Crystal, Symmetry, System, Functional, Energy per atom referenced to the C222 atomic arrangement [meV atom⁻¹]
orthorhombic ordered CdSe0.5Te0.5, "C222, orthorhombic", P-4m2 order, PET-OMAD-S (machine-learned potential), 4.543
tetragonal In3P2As, "I-4m2, tetragonal", -, PBE, 0.202